First-principles data

r2SCAN on HSE06 geometries run on monoclinic hafnium dioxide, pair made of Ba on the Hf site and Ta on the Hf site, charge 0, spin 1/2, about C1 symmetry, nucleus: Ta with 7 O at 1.85 to 2.24 Å, part of the defect, 4.68 Å from the atom with the most spin (remark: this charge is never the stable one) finished: local spin population from Voronoi analysis = 0.000 electrons
r2SCAN on HSE06 geometries run on 4H-carborundum, pair made of Mg on the Si site and an interstitial F atom, 4H polytype, charge 0, spin 1/2, on the quasi-cubic site of Si, about Cs symmetry, nucleus: Si with 4 C at 1.85 to 1.90 Å, 1.85 Å from the atom with the most spin, mean of 2 alike finished: local spin population from Voronoi analysis = -0.003 electrons